Q: What does r2SCAN+D3(BJ) give for a sheet of TiS2 [C2/m] (3 layers)?
A: The energy of cleavage is 0.43 J m-2.

Q: What does DFT-HSE06 give for the (010) facet of cesium lead tin telluride Cs$_2$PbSn$_2$Te$_4$ [C2/m, No. 12] (8.8 Å film)?
A: The ionisation energy is 4.82 eV.

Task: estimate the r2SCAN+rVV10 result for a neutral Ga vacancy in MgGaSnN3 [Cc] (36-atom cell).
Answer: total spin moment per cell 3 μB and largest on-site spin moment 0.699 μB

Task: estimate the DFT-PBEsol result for the cadmium mercury sulfide CdHg$_2$S$_3$ [I$\bar{4}$m2, No. 119].
Answer: volume 25.1 Å^3/atom

Q: What does PET-OMat-S (machine-learned potential) give for Sc6GeTe5 [C2/m]?
A: The Debye temperature derived from elastic moduli is 263.2 K.

Task: estimate the DFT-HSE06 result for the neutral tellurium vacancy ($\mathrm{V_{Te}}$) (site 1 of 6) in magnesium cadmium zinc telluride MgCdZn$_4$Te$_6$ [P3m1, No. 156] (48-atom cell, from the pure elements) (remark: doubtful: it includes the strain energy of another functional's geometry).
Answer: energy of formation 2.56 eV

Q: What does BEEF-vdW give for chalcopyrite BCuSe$_2$?
A: The calculated largest eigenvalue gap in the neighborhood of the Fermi level is 1.617 eV and the calculated E$_{gap}$ (HOMO-LUMO) is 1.617 eV.

Q: What does DFT-r2SCAN give for ordered In$_{0.25}$Al$_{0.75}$As$_{0.875}$Sb$_{0.125}$ [P3m1, No. 156]?
A: The calculated E$_{gap}$ (HOMO-LUMO) is 0.061 eV.

Q: What does PBEsol+DMFT give for the neutral yttrium vacancy ($\mathrm{V_{Y}}$) in B$_2$CoN$_2$NiY$_2$ [P$\bar{4}$m2, No. 115] (32-atom cell)?
A: The long-time d-shell moment in the paramagnet (maximum over sites) is 0.069 μB and the maximum equal-time d-shell moment is 1.424 μB.

Task: estimate the DFT-r2SCAN result for the (110) intermetallic V$_2$Pt surface [I4/mmm, No. 139] (9.3 Å film).
Answer: average distance from each atom to its closest neighbor 2.560 angstrom, height difference between the highest and lowest nuclei in the film 7.578 angstrom and minimum interatomic distance 2.500 angstrom

Q: What does SevenNet-l3i5 (machine-learned potential) give for the potassium copper antimonide K$_2$CuSb [Cmcm, No. 63]?
A: The G$_{VRH}$ is 6.95 GPa, the polycrystalline Young's modulus (Hill) is 18.21 GPa, the Poisson's ratio ν$_H$ in the Hill approximation is 0.309, the polycrystalline longitudinal elastic wave velocity v$_l$ is 2.766 km/s, the transverse sound velocity v$_t$ of the polycrystalline aggregate is 1.453 km/s and the Debye temperature derived from elastic moduli is 150.5 K.

Q: What does HISS+SOC give for the (100) facet of zirconium platinum silicide Zr$_2$PtSi$_2$ [P4/mbm, No. 127] (12.7 Å film)?
A: The D(E) averaged from about 0.2 eV below to about 0.2 eV above E$_F$ is 0.317 states/eV per atom.

Q: What does DFT-HSE06 give for the (11$\bar{2}$0) facet of tin mercury sulfide SnHgS$_2$ [P$\bar{3}$m1, No. 164] (5.4 Å film)?
A: The ionisation energy is 5.64 eV.

Q: What does DFT-PBEsol give for Mn4Fe2PtNi3 [P4mm]?
A: The c$_{13}$ is 193.1 GPa, the c$_{33}$ is 226.8 GPa, the c$_{44}$ is 138.3 GPa, the largest on-site spin moment is 3.125 μB and the Poisson's ratio ν$_H$ in the Hill approximation is 0.367.

Task: estimate the r2SCAN+D3(BJ)-ATM result for ordered MoS$_{1.2}$Se$_{0.8}$ [Cm, No. 8] (remark: doubtful: it includes the strain energy of another functional's geometry).
Answer: ΔH$_f$ -0.94 eV atom⁻¹

Task: estimate the DFT-r2SCAN result for the (100) facet of strontium gold copper germanide SrAuCuGe$_2$ [I$\bar{4}$m2, No. 119] (10.9 Å film) (remark: doubtful).
Answer: D(E) averaged from about 0.2 eV below to about 0.2 eV above E$_F$ 0.456 states/eV per atom